Formula, System, Functional, Remark, Thermochemical threshold energy at 0 K [eV]
the gas-phase dissociative electron attachment e⁻ + TiCl3(NH3) → TiCl2(NH3) + Cl⁻, -, r2SCAN-D4//ωB97X-D3(BJ), not checked against measurements, 1.03
gas-phase ion-pair formation e⁻ + HiPr-amd → (CH3)2CHNC(CH3)NH⁻ + iPr⁺ + e⁻, "parent molecule: N,N'-diisopropylacetamidine", ωB97M-V//ωB97X-D3(BJ), not checked against measurements, 8.67